DFT results

Ga5In2PAs6 (Cm, no. 8), silicon replacing arsenic (site 1 of 6), on 1 of 18 sublattice sites | PET-MAD-S 1.6+D3(BJ) (machine-learned potential) | ΔE_sub 1.27 eV
V3NbTa4C4 (P3m1, no. 156), neutral carbon monovacancy (next to 3 Nb and 3 Ta), cell size N_atoms = 48 | vdW-DF2 | calculated HOMO-LUMO energy gap ΔEHL 0.000 eV
ordered Ag3In0.25Al0.75 (P4/mmm, no. 123), neutral silver monovacancy (site 1 of 5), cell size N_atoms = 32 | r2SCAN+D4+SOC | DOS within ~0.4 eV of EF 0.310 states/eV per atom
SrMgAu5 (I-4m2) | r²SCAN | DOS within ~0.4 eV of EF 0.316 states/eV per atom
TlHgGaF6 (P312) | GGA-PBEsol | elastic stiffness coefficient c13 22.14 GPa | elastic stiffness coefficient c33 27.58 GPa | elastic stiffness coefficient c44 11.10 GPa | νH 0.371
Cu3AlW10Ti2 (Fmm2, no. 42) | EAM (force field) | G_Hill 98.33 GPa | Young's modulus (Voigt–Reuss–Hill average) 259.5 GPa | maximum zone-centre phonon frequency ω_max of the modelled cell 418.5 cm^-1 | energy of mixing ΔE_mix (reference states: TiW5Al2 and TiW5Cu2, both in space group P-4m2) -2.664 meV per atom | νH 0.320 | aggregate compressional wave velocity VP 5.172 km/s
TlLi2Cl3(010) slab (Immm, no. 71), film 10.2 angstroms in thickness | vdW-DF-C09 | E_vac − E_CBM 2.53 eV
HfNiCuIn (F-43m), Ti substituting for Hf, 1 in 8 | r²SCAN | DOS within ~0.4 eV of EF 0.414 states/eV per atom